Computed values

crystal & space group & case & method & remark & result \\
\hline
tetragonal CuSn4 & P4/nbm & (101) facet, 8.6-Å-thick slab & HSEsol & - & electron work function 4.13 eV \\
Ti6GaN & - & (11-20)-oriented film, thickness t ≈ 12 Å (ordered-cell indices), Zr substitution at the outermost Ti sites & DFT (PBEsol) & - & N(E) within ~0.2 eV of EF 1.221 states/eV per atom \\
CuPt-ordered InGaSb2 & - & (11-20) facet, 6.7-Å-thick slab & DFT (r2SCAN) & - & E_surf 0.50 J/m^2 \\
orthorhombic ScMnAlS4 & Imma & neutral scandium-on-manganese antisite (ScMn), 28-atom simulation cell, with respect to the elemental phases & AM05 & doubtful: it includes the strain energy of another functional's geometry & defect formation energy -3.52 eV \\
rhombohedral NiAg2Al5 & R3m & (11-20) facet, 4.3-Å-thick slab & HSE12 & - & magnetization M 0.10 μB per atom \\
scheelite-type yttrium vanadate & - & hafnium atom occupying a vanadium lattice site (Hf_{V}), 1 in every 4 substituted & mTASK & - & net spin magnetisation per cell 1 Bohr magnetons; highest spin moment of any atom 0.217 Bohr magnetons \\
hexagonal SrCuBi & P-6m2 & - & DFT (PBEsol) & - & enthalpy of formation -0.50 eV atom⁻¹ \\
trigonal W2SSeTe2 & P3m1 & antimony atom occupying a tellurium lattice site (SbTe) (site 1 of 2), doped with 25% antimony & TASK & doubtful & net spin magnetisation per cell 0.469 Bohr magnetons; highest spin moment of any atom 0.264 Bohr magnetons \\